Computed values

Crystal, Space group, Theory, DOS(E_F) [per eV per atom]
SrNi2Zn2, I4/mmm, DFT (r2SCAN), 0.47
tetragonal CaPt2GaSn, "P4/nmm, No. 129", DFT (r2SCAN), 0.56
rhombohedral PuWN3, "R3c, No. 161", DFT (r2SCAN), 0.045
monoclinic Zr2Ni3Al9, "C2/c, No. 15", DFT (r2SCAN), 0.37
orthorhombic NiSn2, "Cmce, No. 64", DFT (r2SCAN), 0.39
trigonal K3Ag2MnBr9, "P-3m1, No. 164", r2SCAN+U+rVV10, 0.26
orthorhombic SrMgAuZn2, "Imm2, No. 44", DFT (r2SCAN), 0.51
orthorhombic YCu6Zn6, "Immm, No. 71", DFT (r2SCAN), 0.39
CaLaBr4, C2/c, r2SCAN+rVV10, 0.12
monoclinic NbWSi4, "C2/m, No. 12", DFT (r2SCAN), 0.25
orthorhombic Ti2V2Al3, "Cmmm, No. 65", DFT (r2SCAN), 0.79
Lu3Mn3Ga2Si, P-62m, DFT (r2SCAN), 0.42
hexagonal ScRu6Ge6, "P6/mmm, No. 191", DFT (r2SCAN), 0.47
orthorhombic TiMo2, "Fmmm, No. 69", DFT (r2SCAN), 0.96
tetragonal Fe2NiPdN, "P4/mmm, No. 123", DFT (r2SCAN), 0.63
hexagonal trititanium aluminide (Ti3Al), "P6_3/mmc, No. 194", DFT (r2SCAN), 0.53
Ca2Ag2Sn, C2/c, DFT (r2SCAN), 0.24
V4ZnC3, P63/mmc, DFT (r2SCAN), 0.41
tetragonal Sc2VGaC, "P4/mmm, No. 123", DFT (r2SCAN), 0.29
orthorhombic CaIn2GaSn, "Cmcm, No. 63", DFT (r2SCAN), 0.40
cubic YMgRhIr, "F-43m, No. 216", DFT (r2SCAN), 0.46
tetragonal LaMg6Ag2, "P4/mmm, No. 123", DFT (r2SCAN), 0.52
tetragonal FePt6Ga, "P4/mmm, No. 123", DFT (r2SCAN), 0.69
tetragonal V5IrPt4, "P4/mmm, No. 123", DFT (r2SCAN), 0.64